Simulation summary

A15 niobium stannide (Pm3̄n), Si_{Sn}, 1 in every 8 substituted by OFR2 -> density of states within about 0.4 eV of the Fermi level 1.110 states/eV per atom
K2Ba2Hg2BiSb (P-4m2) by r2SCAN -> calculated band gap 1.0 eV
Ga₂PSb (Pmn2₁) by r2SCAN -> shear modulus (Hill average) 42.88 GPa, Young's modulus (Hill average) 105.9 GPa, Poisson's ratio (Hill average) 0.235, Vickers hardness (empirical estimate) 6.476 GPa, longitudinal speed of sound in a polycrystal 4.971 km/s, transverse speed of sound in a polycrystal 2.926 km/s
Hg₄BeTe₅(010) surface (Cm), d_slab = 6.7 Å by r2SCAN+D4 (remark: doubtful: it includes the strain energy of another functional's geometry) -> surface energy 0.3 J/m²
Au₃Mn₂ (Fmmm), neutral Vac_{Mn}, supercell size: 30 atoms by PBEsol -> density of states within about 0.4 eV of the Fermi level 0.496 states/eV per atom, spin polarisation near the Fermi level 0.53 %, net spin moment of the cell 4.084 μB, largest spin moment on one atom 3.942 μB
Ti₆CN₃ (P2₁/m) by SCAN+rVV10 -> calculated band gap 0.0 eV
Cd₂Pb₂S₃Te(010) surface (Cm), d_slab = 10.2 Å by r2SCAN -> ionization potential 5.1 eV
LaScTiIr2 (I-4m2), Lu substituting for Sc, 1 in 5 by mTASK -> density of states within about 0.4 eV of the Fermi level 0.790 states/eV per atom
Pd₅PtGeSi₂(010) surface (Amm2), d_slab = 22.3 Å by LDA -> work function 4.8 eV
Mg₂SSe (I4̄2d) by HISS -> calculated band gap 4.4 eV
Ga₂In₂AsSb₃(112̄0) surface (P3m1), d_slab = 6.6 Å by HSE06 -> calculated band gap 1.1 eV
Bi₃Sc₂SbTe₉ (Cm), Zr_{Bi} (site 1 of 3), 16.7% Zr-doped by r2SCAN+D3(BJ) -> lattice constant a 20.84 Å, lattice constant b 4.260 Å, lattice constant c 14.33 Å, mean distance from the doped site to its 6 nearest neighbours 2.978 Å, change in volume per atom -0.863 %
Ir₄NbY₂Si₃ (P4̄m2) by optB88-vdW -> density of states within about 0.4 eV of the Fermi level 0.563 states/eV per atom
VTi₂Ta₃C₆ (P1̄), neutral Nᵢ, 24-atom supercell, elemental reference states by r2SCAN -> formation energy 4.2 eV
Fe₂HfGe (Fm3̄m) by r2SCAN (remark: doubtful) -> mean electron effective mass 1.33 electron masses
Hf4Bi2SbP (P-3m1), Ag substituting for Sb, 1 in 4 by SOGGA (remark: doubtful: it includes the strain energy of another functional's geometry) -> substitution energy 2.0 eV
Cu₂YbSi₂(100) surface (I4/mmm), d_slab = 5.9 Å by HSE06 -> calculated band gap 0.0 eV [experimental value: bulk Cu2YbSi2 (ThCr2Si2 type, I4/mmm): band gap = 0 eV (a metal, no gap)]
Cu₃YP₂(112̄0) surface (P3̄m1), d_slab = 7.9 Å by PBEsol -> density of states within about 0.2 eV of the Fermi level 0.125 states/eV per atom
In₃Al₂Cu₃Ni₂ (Cm) by HISS -> calculated band gap 0.0 eV
Ti₂Hf₂P₅ (C2/m) by MS-B86bl -> density of states within about 0.4 eV of the Fermi level 0.353 states/eV per atom, energy of mixing from Ti4P5 and Hf4P5 in the I4/m structure 19.84 meV/atom
ZnCo₃(112̄0) surface (P6̄m2), d_slab = 5.0 Å by PBEsol -> density of states within about 0.2 eV of the Fermi level 1.081 states/eV per atom, largest spin moment on one atom 1.879 μB
Li₂K₂SSe (P4mm), neutral Vac_{K} (14-fold site), 24-atom supercell, elemental reference states by LDA (remark: doubtful: it includes the strain energy of another functional's geometry) -> formation energy 3.0 eV
Sn₄CuAg₃La₂ (P4̄m2), neutral Vac_{Sn} (site 2 of 3), 30-atom supercell, elemental reference states by PBEsol (remark: doubtful) -> formation energy 1.3 eV
GaPt₂Sc₂, thin film exposing the (100) face, film thickness ~8 Å, plane indexed on the ordered lattice, In replacing the outermost Ga atoms by HSE06 -> density of states within about 0.2 eV of the Fermi level 0.497 states/eV per atom